Computed values

r²SCAN run on SrZn3Ti4O12 (Im-3) finished: modulus of rigidity (G) = 116 GPa, Young's modulus = 297 GPa
r²SCAN+rVV10 run on NaSrZr2Zn6 (R3m) finished: modulus of rigidity (G) = 24 GPa, Young's modulus = 59 GPa
r²SCAN run on B6NbTa2 (P-3m1) finished: modulus of rigidity (G) = 233 GPa, Young's modulus = 550 GPa
r²SCAN run on Co3FeGaGeTi2 (P4/nmm) finished: modulus of rigidity (G) = 109 GPa, Young's modulus = 271 GPa
r²SCAN run on Bi2HgTa4 (I4/mmm) finished: modulus of rigidity (G) = 27 GPa, Young's modulus = 68 GPa
r²SCAN run on Zn3V2O8 (P21/c) finished: modulus of rigidity (G) = 27 GPa, Young's modulus = 71 GPa
r²SCAN run on Zr6O (P-31m) finished: modulus of rigidity (G) = 55 GPa, Young's modulus = 142 GPa
r²SCAN run on BiSb3Y4 (Pm-3m) finished: modulus of rigidity (G) = 39 GPa, Young's modulus = 97 GPa
r²SCAN run on AsHfO5Tl (P2_1/c) finished: modulus of rigidity (G) = 42 GPa, Young's modulus = 104 GPa
r²SCAN run on AlPd40Sc7Sn8 (I4/mmm) finished: modulus of rigidity (G) = 55 GPa, Young's modulus = 148 GPa
PBEsol run on CaPd5Te2 (I4/mmm) finished: modulus of rigidity (G) = 29 GPa, Young's modulus = 75 GPa
r²SCAN run on dichromium phosphide (Cr2P) (P2_1/m) finished: modulus of rigidity (G) = 84 GPa, Young's modulus = 168 GPa
r²SCAN run on EuSc4O6 (Cmcm) finished: modulus of rigidity (G) = 85 GPa, Young's modulus = 218 GPa
r²SCAN run on Fe2Mn6V7 (I4/mmm) finished: modulus of rigidity (G) = 94 GPa, Young's modulus = 216 GPa
r²SCAN+rVV10 run on Ba3Hf2O7 (I4/mmm) finished: modulus of rigidity (G) = 76 GPa, Young's modulus = 193 GPa
r²SCAN run on Ag22Cu8MoTa8Te40Ti (P-4) finished: modulus of rigidity (G) = 12 GPa, Young's modulus = 31 GPa
r²SCAN run on ordered Zr3Si2Se0.25S0.75 (Pmm2) finished: modulus of rigidity (G) = 77 GPa, Young's modulus = 193 GPa
r²SCAN run on Al2MgN4Si (I-42m) finished: modulus of rigidity (G) = 120 GPa, Young's modulus = 301 GPa
r²SCAN+rVV10 run on AsIn3Te3 (Cm) finished: modulus of rigidity (G) = 18 GPa, Young's modulus = 45 GPa
r²SCAN run on Cl15Li31MnO8S (P4mm) finished: modulus of rigidity (G) = 27 GPa, Young's modulus = 68 GPa
r²SCAN run on TiGeSb (P4/nmm) finished: modulus of rigidity (G) = 85 GPa, Young's modulus = 202 GPa
r²SCAN run on BaN4Ti3 (P4/nmm) finished: modulus of rigidity (G) = 68 GPa, Young's modulus = 175 GPa
r²SCAN run on W6GeSi (P4mm) finished: modulus of rigidity (G) = 168 GPa, Young's modulus = 420 GPa
r²SCAN run on MgN3Ti2 (C2/m) finished: modulus of rigidity (G) = 192 GPa, Young's modulus = 458 GPa
r²SCAN+rVV10 run on GaInS3 (Pnnm) finished: modulus of rigidity (G) = 18 GPa, Young's modulus = 47 GPa
r²SCAN+U+rVV10 run on AgNaNi2O8V2 (P-1) finished: modulus of rigidity (G) = 29 GPa, Young's modulus = 79 GPa
r²SCAN+rVV10 run on CsCuTiSeS2 (Cmc21) finished: modulus of rigidity (G) = 22 GPa, Young's modulus = 54 GPa
r²SCAN run on B2Eu3O6 (C2/c) finished: modulus of rigidity (G) = 35 GPa, Young's modulus = 91 GPa
r²SCAN+rVV10 run on Ac3Pb4 (Cmcm) finished: modulus of rigidity (G) = 28 GPa, Young's modulus = 71 GPa
r²SCAN+rVV10 run on ordered CdSe0.2S0.8 (R3m) finished: modulus of rigidity (G) = 16 GPa, Young's modulus = 43 GPa
r²SCAN run on Ag3GdIr3LiO32S8 (P-1) finished: modulus of rigidity (G) = 26 GPa, Young's modulus = 68 GPa
r²SCAN run on ordered Sn0.875Ge1.125O3 (R3) finished: modulus of rigidity (G) = 26 GPa, Young's modulus = 62 GPa